First-principles data

With DFT (r2SCAN), we obtain for Sc5AgZn4 (space group P4/mmm, tetragonal) a silver electric field gradient (V_zz) of -1.76 ×10²¹ V/m² and a quadrupole asymmetry parameter for silver of 0.00.